| crystal | symmetry | method | result |
|---|---|---|---|
| RbNp2Br11 | Ibam | r2SCAN+U | mean Bader charge (Rb) 0.90 e; mean Bader charge (Np) 2.16 e; mean Bader charge (Br) -0.47 e |
| Rb3Zn2F9 | R-3c | r²SCAN | mean Bader charge (Rb) 0.92 e; mean Bader charge (Zn) 1.67 e; mean Bader charge (F) -0.68 e |
| Cs$_{2}$Ce$_{2}$Se$_{5}$ | Cmce, No. 64 | r2SCAN+rVV10 | mean Bader charge (Cs) 0.77 e; mean Bader charge (Ce) 1.83 e; mean Bader charge (Se) -1.04 e |
| KBrF$_{2}$ | R$\bar{3}$m, No. 166 | r²SCAN | mean Bader charge (K) 0.91 e; mean Bader charge (Br) 0.41 e; mean Bader charge (F) -0.66 e |
| Y$_{8}$CuAg$_{2}$ | C2/m, No. 12 | r²SCAN | mean Bader charge (Y) 1.02 e; mean Bader charge (Cu) -2.72 e; mean Bader charge (Ag) -2.74 e |
| Sc2Rh2GaAl3 | Cm | r²SCAN | mean Bader charge (Sc) 1.58 e; mean Bader charge (Rh) -3.10 e; mean Bader charge (Ga) -0.44 e; mean Bader charge (Al) 1.16 e |
| BaI4 | P-1 | r2SCAN+rVV10 | mean Bader charge (Ba) 1.52 e; mean Bader charge (I) -0.38 e |
| Rb$_{3}$NaS$_{2}$ | Ibam, No. 72 | r2SCAN+rVV10 | mean Bader charge (Rb) 0.77 e; mean Bader charge (Na) 0.82 e; mean Bader charge (S) -1.56 e |
| Y$_{2}$FeSi | Amm2, No. 38 | r²SCAN | mean Bader charge (Y) 1.51 e; mean Bader charge (Fe) -1.22 e; mean Bader charge (Si) -1.79 e |
| In$_{2}$BiAs | I$\bar{4}$2d, No. 122 | r2SCAN+rVV10 | mean Bader charge (In) 0.63 e; mean Bader charge (Bi) -0.45 e; mean Bader charge (As) -0.81 e |
| YMgCu$_{2}$ | Amm2, No. 38 | r²SCAN | mean Bader charge (Y) 1.58 e; mean Bader charge (Mg) 1.41 e; mean Bader charge (Cu) -1.49 e |
| Ba2CuZnCr2F14 | C2/c | r2SCAN+U | mean Bader charge (Ba) 1.76 e; mean Bader charge (Cu) 1.45 e; mean Bader charge (Zn) 1.55 e; mean Bader charge (Cr) 2.05 e; mean Bader charge (F) -0.76 e |
| CaPd$_{5}$Au$_{6}$ | Cmmm, No. 65 | r²SCAN | mean Bader charge (Ca) 1.38 e; mean Bader charge (Pd) -0.01 e; mean Bader charge (Au) -0.22 e |
| Ba$_{2}$Pd$_{6}$AgGe | C2/m, No. 12 | r²SCAN | mean Bader charge (Ba) 1.32 e; mean Bader charge (Pd) -0.45 e; mean Bader charge (Ag) -0.24 e; mean Bader charge (Ge) 0.31 e |
| Nb4InC2Bi | P-6m2 | r²SCAN | mean Bader charge (Nb) 1.26 e; mean Bader charge (In) -0.58 e; mean Bader charge (C) -1.90 e; mean Bader charge (Bi) -0.68 e |
| Sr4Nb5O15 | C2/m | r²SCAN | mean Bader charge (Sr) 1.64 e; mean Bader charge (Nb) 2.66 e; mean Bader charge (O) -1.32 e |
| C$_{26}$H$_{34}$N$_{4}$O$_{6}$S$_{2}$ | P$\bar{1}$, No. 2 | r2SCAN+rVV10 | mean Bader charge (C) 0.32 e; mean Bader charge (H) 0.12 e; mean Bader charge (O) -1.23 e; mean Bader charge (N) -1.33 e; mean Bader charge (S) 0.19 e |
| FrClO$_{4}$ | Pnma, No. 62 | r²SCAN | mean Bader charge (Fr) 0.96 e; mean Bader charge (Cl) 3.32 e; mean Bader charge (O) -1.07 e |
| Tb$_{4}$Co$_{2}$C$_{3}$ | P2/m, No. 10 | r²SCAN | mean Bader charge (Tb) 1.47 e; mean Bader charge (Co) -0.19 e; mean Bader charge (C) -1.83 e |
| NbTeSe$_{4}$ | C2/c, No. 15 | r2SCAN+rVV10 | mean Bader charge (Nb) 1.62 e; mean Bader charge (Te) 0.09 e; mean Bader charge (Se) -0.43 e |
| SrCo$_{2}$As$_{2}$ | I4/mmm, No. 139 | r²SCAN | mean Bader charge (Sr) 1.42 e; mean Bader charge (Co) 0.10 e; mean Bader charge (As) -0.81 e |
| AgSeO3 | P21/m | r2SCAN+rVV10 | mean Bader charge (Ag) 0.91 e; mean Bader charge (Se) 2.20 e; mean Bader charge (O) -1.03 e |
| NiRh2Zn4 | I4/mmm | r²SCAN | mean Bader charge (Ni) -0.18 e; mean Bader charge (Rh) -0.63 e; mean Bader charge (Zn) 0.36 e |
| Sr2PdRhO6 | C2/m | r²SCAN | mean Bader charge (Sr) 1.63 e; mean Bader charge (Pd) 1.41 e; mean Bader charge (Rh) 1.66 e; mean Bader charge (O) -1.06 e |